Computed values

HSE predicts that GaAl5P3Sb3 [Pmm2] has a calculated band gap of 0.74 eV. optB88-vdW predicts that a (11-20)-oriented surface of HfZr2NbN4 [R-3m] (t_film = 4.8 Å) (remark: doubtful: it includes the strain energy of another functional's geometry) has a surface energy of 2.88 J/m². SG4 predicts that a (110) surface slab of PdCu4Zn5 (ca. 8 Å thick) has a work function of 4.59 eV. r²SCAN gives a (0001)-oriented surface of Fe7Ni2 [P-3m1] (t_film = 14.6 Å) a calculated band gap of 0.00 eV. HSE gives a (010)-oriented surface of La3Bi7 [Cmmm] (t_film = 13.1 Å) a calculated band gap of 0.00 eV. GGA-PBEsol gives Mg substituting for Ta in beta-TaNO [P21/c] (1 in 8) a net spin moment of the cell of 0.999 μB and a largest spin moment on one atom of 0.229 μB. r2SCAN+rVV10 predicts that Fe substituting for Si (next to 8 Mo and 2 Si) in Mo5Si3 [C2/c] (1 in 12) has a substitution energy of 1.61 eV. PET-OMat-S (machine-learned potential) predicts that AuAg5Zn6 [Cmmm] has a shear modulus (Hill average) of 19.37 GPa, a Young's modulus (Hill average) of 54.14 GPa, a Poisson's ratio (Hill average) of 0.398, a longitudinal speed of sound in a polycrystal of 3.433 km/s, a transverse speed of sound in a polycrystal of 1.415 km/s and an elastic Debye temperature of 188.7 K. HSE gives the (100) surface of Hg2ZnTe3 [I-4m2] (4.5 Å film) an ionization potential of 5.48 eV. GGA-PBEsol predicts that PuOsB4 [Cmmm] (remark: not the ground state) has a lattice constant a of 7.326 Å, a lattice constant b of 9.385 Å, a lattice constant c of 3.490 Å, a density of 13.22 g/cm³, a mean distance to the nearest neighbour of 1.981 Å and a shortest distance between two atoms of 1.741 Å. DD-RSH-CAM gives thortveitite (Sc2Si2O7) [C2/m] a calculated widest gap near the Fermi level of 8.846 eV and a calculated gap between filled and empty levels of 8.846 eV. HSE predicts that YLu3Zn4P4O4 [Pm] (remark: doubtful: it includes the strain energy of another functional's geometry) has an energy of mixing from LuZnPO and YZnPO in the R-3m structure of 0.190 meV/atom. optB88-vdW predicts that a (11-20)-oriented surface of BaRuPtO6 [P312] (t_film = 5.3 Å) (remark: doubtful: it includes the strain energy of another functional's geometry) has a surface energy of 0.93 J/m². r²SCAN predicts that Ru5NiIr5Co [Imm2] has an energy of formation of 0.03 eV per atom. HSE06+D3 gives a 2D form of PtOF2 [Pca2_1] (2 monolayers) a calculated smallest direct gap of 2.423 eV. r²SCAN predicts that a neutral S monovacancy (site 3 of 4) in ZrTi2VS8 [P-1] (cell size N_atoms = 36) has a mean outward shift of the defect site's first shell of neighbours of 0.294 Å and a largest shift of a host atom of 0.331 Å.